Simulation summary

| compound | system | theory | remark | result |
|---|---|---|---|---|
| P21/m AuAl(010) roughened by 0.5 monolayer of its own atoms on random lattice sites | mean of 2 samples, 160 Å² surface cell, cell with β = 92° | r²SCAN | not checked against measurements; a wider cell would probably scatter more | fraction of reflected electrons with conserved in-plane wavevector 0.45; share of reflected electrons that change band 0.52 |
| gas-phase reaction e + TeF2 → TeF + F⁺ + 2e | - | PBE0-D3(BJ)//ωB97X-D3(BJ) | not checked against measurements | thermochemical reaction threshold ΔE(0 K) 20.97 eV |
| gas-phase electron-impact dissociative ionization Pt(O2CH) + e⁻ → Pt⁺ + O2CH + 2e⁻ | - | PBE0-D3(BJ)//ωB97X-D3(BJ) | not checked against measurements; includes a large, rough spin-orbit shift | thermochemical reaction threshold ΔE(0 K) 11.90 eV |
| Si-Ge bond oxidation in SiGe (modeled as a SiH(GeH3)(OH)-GeH3 cluster) by peracetic acid (PAA) in aqueous solution | 3 further explicit waters, etchant at 1 mol/L, multistep oxidation | LC-ωPBE-D3(BJ)/SMD//B3LYP-D4 | this method missed its lab check | Gibbs free energy of the reactant complex relative to the separated reactants at 25 °C 13.0 kJ/mol; ΔG(INT1, adduct) at 25 °C relative to separated reactants 80.7 kJ/mol; second-intermediate free energy referenced to the free reactants (adduct, 25 °C) 36.4 kJ/mol; Gibbs energy of the third transition state relative to the separated reactants (Si-O forms, Ge-O forms, Si-Ge breaks and O-O breaks, 25 °C) 97.3 kJ/mol; Gibbs free energy change from the separated reactants to the product complex at 25 °C -437.3 kJ/mol |